LAK on r2SCAN geometries predicts that an O atom (of a hydroxyl; neighbours Zn at 1.97 Å (which has 5 O), In at 2.13 Å (6 O); H at 0.984 Å; 0.98 Å from the defect) at interstitial H (charge +1; as a hydroxyl; nearest metals Zn at 2.3 Å, In at 2.6 Å, Ga at 2.6 Å, Zn at 2.7 Å and In at 3.0 Å) in melt-quenched amorphous InGaZnO4 (quench rate 270 K/ps) (remark: such values missed their lab check; a learned potential made the glass) has a ¹⁷O quadrupole coupling constant (C_Q) of -4.84 MHz and an electric field gradient asymmetry parameter of 0.77.